Computed values

Al$_2$HgS$_4$ in I$\bar{4}$2m
functional: r2SCAN+rVV10
magnetic moment per atom: 0.00 Bohr magnetons per atom